Formula & Symmetry & Case & Method & Remark & Result \\
\hline
Ni2SSe2 & R-3m & at 1.5 GPa & LDA+SOC & - & density of electronic states g(E) within roughly 0.2 eV on either side of the Fermi level 0.605 states/eV per atom \\
Zr2TaCu3 & P4/mmm & - & r²SCAN & doubtful: the cells may be in different spin or electronic states, so their differences needn't come from the stated change & density of electronic states g(E) within roughly 0.2 eV on either side of the Fermi level 1.015 states/eV per atom \\
CoV & Pm$\bar{3}$m, no. 221 & +3% uniaxial strain parallel to [111] & HSE03 & - & density of electronic states g(E) within roughly 0.2 eV on either side of the Fermi level 0.274 states/eV per atom; spin polarization near the Fermi level 54.46 %; largest local magnetic moment (spin contribution) 1.809 Bohr magnetons \\
Pd5Ag2Se & I4mm & on the lattice of Pd5Ag2Te & GGA-PBEsol & - & density of electronic states g(E) within roughly 0.2 eV on either side of the Fermi level 0.541 states/eV per atom; Hill shear modulus 22.65 GPa; Young's modulus (Voigt–Reuss–Hill average) 64.05 GPa; C$_{11}$ 129.0 GPa; C$_{12}$ 123.2 GPa; C$_{13}$ 109.7 GPa \\
YCo2Si2 & I4/mmm & at 10 GPa & AM05 & - & density of electronic states g(E) within roughly 0.2 eV on either side of the Fermi level 0.528 states/eV per atom \\
Nb3CoNi2Si3 & P3m1 & -0.5% biaxial strain in the (0001) plane & LAK & doubtful: the average over energy may be far from the value at the Fermi level itself, and can even change the other way & density of electronic states g(E) within roughly 0.2 eV on either side of the Fermi level 0.469 states/eV per atom \\
Ga$_{2}$Hg$_{2}$Sr & P4/nmm, no. 129 & +2% (110) biaxial strain, out-of-plane dimension fixed & GGA-PBEsol & doubtful & density of electronic states g(E) within roughly 0.2 eV on either side of the Fermi level 0.356 states/eV per atom \\
palladosilicide (Pd$_{2}$Si) & - & -1% equibiaxial strain in (11$\bar{2}$0) & GGA-PBEsol & - & density of electronic states g(E) within roughly 0.2 eV on either side of the Fermi level 0.202 states/eV per atom; energy difference ΔE with respect to the unstrained lattice 1.633 meV per atom; average in-plane stress (tensile positive) -1.840 GPa \\
HgO$_{2}$Zn & I4$_{1}$/amd, no. 141 & - & GGA-PBEsol & - & density of electronic states g(E) within roughly 0.2 eV on either side of the Fermi level 0.139 states/eV per atom \\
Hf$_{8}$In & I4/mmm, no. 139 & lattice parameters set to Ti$_{8}$In values & mBEEF & - & density of electronic states g(E) within roughly 0.2 eV on either side of the Fermi level 0.801 states/eV per atom \\
KTe$_{2}$Ti & R3m, no. 160 & - & TM & - & density of electronic states g(E) within roughly 0.2 eV on either side of the Fermi level 0.477 states/eV per atom; average v$_{F}$ 1.383 10⁵ m/s; spin polarization near the Fermi level 89.42 %; largest local magnetic moment (spin contribution) 0.843 Bohr magnetons \\
Co$_{3}$NiPd$_{2}$Pt$_{2}$ & I$\bar{4}$m2, no. 119 & lattice parameters set to Fe$_{2}$Co$_{3}$Pt$_{2}$Ni values & HSE & - & density of electronic states g(E) within roughly 0.2 eV on either side of the Fermi level 0.345 states/eV per atom; spin polarization near the Fermi level -34.22 %; largest local magnetic moment (spin contribution) 2.342 Bohr magnetons \\